First-principles data

We ran LAK on r2SCAN geometries on an O atom (bonded to 1 In, 1 Ga and 1 Zn; 3.19 Å from the defect) at an O vacancy holding one H (charge -1; as H on metal; the missing O was bonded to 2 In and 2 Zn; nearest metals In at 2.0 Å, Zn at 2.0 Å, In at 2.5 Å, Zn at 2.8 Å and Ga at 3.6 Å) in amorphous InGaZnO4 (remark: such values missed their lab check; a learned potential made the glass; it may ionize in a larger cell; metals trap two of the electrons, and in HSE06 such forms are almost never as stable as charge +1) and found that its ¹⁷O quadrupolar coupling constant C_Q is 4.61 MHz.

When an O atom (bonded to 1 In, 1 Ga and 2 Zn; 3.41 Å from the defect) at an O vacancy (charge +2; the missing O was bonded to 1 In, 1 Ga and 1 Zn; nearest metals In at 2.8 Å, Zn at 2.9 Å, Ga at 3.1 Å, In at 3.3 Å and Ga at 3.5 Å) in amorphous In-Ga-Zn-O (In:Ga:Zn = 2:3:1) is calculated with r²SCAN (remark: such values missed their lab check; a learned potential made the glass; includes a lasting rearrangement of the glass), the ¹⁷O quadrupolar coupling constant C_Q is 1.64 MHz and the asymmetry parameter η of the electric field gradient tensor is 0.20.

We ran LAK on r2SCAN geometries on an O atom (bonded to 3 Ga; to 4 Ga without the defect; 3.26 Å from the defect) at an O vacancy (charge +2; the missing O was bonded to 3 Ga; nearest metals Ga at 2.2 Å, Ga at 2.4 Å, Ga at 2.7 Å, Ga at 3.4 Å and Ga at 3.5 Å) in amorphous Ga2O3 (remark: such values missed their lab check; a learned potential made the glass) and found that its ¹⁷O quadrupolar coupling constant C_Q is 3.53 MHz.